Computed values

With r²SCAN+rVV10, we obtain for a B atom (in a molecule with no bond to the surface; bonded to 3 O) of intact adsorbed B(OEt)3 on silanol-terminated SiO₂ (α-cristobalite, (101) face) with 4.9 single ≡Si–OH sites per nm² (at a coverage of 0.61/nm²) a d_min(B–O) of 1.36 Å, a largest bond length d(B–O) of 1.37 Å and a height above the topmost non-hydrogen atom of the adsorbate-free surface of 2.1 Å.